DFT results

According to PBE, intermetallic Zr4NbGa3 (#140) has a modulus of elasticity in shear of 49 GPa and a tensile modulus of 130 GPa. According to r²SCAN+rVV10, alpha-PdCl2 (Pnnm) has a D_calc of 4.37 g/cm^3, a formation energy with respect to competing phases of 36 meV per atom and a crystal binding energy relative to isolated atoms of 3.01 eV atom⁻¹. In experiments on it, the density is 4 g/cm³ (rhombic). In experiments on PdCl2 (phase not stated), the cohesive energy is 2.83 eV per atom (heats of formation). According to r2SCAN, lanthanum platinum phosphide (LaPtP) (#194) (spin-unpolarized) has a modulus of elasticity in shear of 50 GPa and a tensile modulus of 132 GPa. At the r2SCAN level, strontium vanadium boride (SrV2B6) (#71) shows a modulus of elasticity in shear of 173 GPa and a tensile modulus of 403 GPa.